First-principles data

| Crystal | Space group | Case | Theory | Remark | E_f [eV] |
|---|---|---|---|---|---|
| HfSSe | - | neutral Va_{Hf} (next to 4 S and 2 Se) in a sheet, 36-atom supercell, referenced to the pure elements | SCAN | doubtful: it includes the strain energy of another functional's geometry | 8.8 |
| Ga3Al3P5As | P3m1 | neutral Va_{P} (site 5 of 5), 36-atom supercell, referenced to the pure elements | PET-OMat-S+D3(BJ) (machine-learned potential) | - | 3.3 |
| MgCdZnO3 | P3m1 | neutral Va_{Cd} (site 1 of 2), 36-atom supercell, referenced to the pure elements | r²SCAN | - | 5.5 |
| In4AlP3As2 | Cm | neutral P vacancy (next to 1 Al and 3 In), 30-atom cell, from the pure elements | r²SCAN | doubtful: it includes the strain energy of another functional's geometry | 3.0 |